| Crystal | Case | Functional | Remark | C 1s XPS binding energy referred to the vacuum level of the surface before adsorption and calibrated to a single measured peak [eV] |
|---|---|---|---|---|
| amorphous InGaZnO₄ surface at a coverage of 6.9 OH per nm² | C atom (in C10H14InO4; bonded to O and 2 C; one of 4 alike) of the adsorbed product of the step O-H* + In(acac)3 → O-In(acac)2* + Hacac, adsorbed at a surface density of 0.86 × 10¹⁴ per cm² | PBEsol ΔSCF on r²SCAN+rVV10 geometries | its lab check passed, but had no case like this; one small patch, and a learned potential made the glass; the surface is metastable, as it has a lower form; the product may have lower forms; less sure, as electrons probably drifted into a level that the hole pulls down | 291.88 |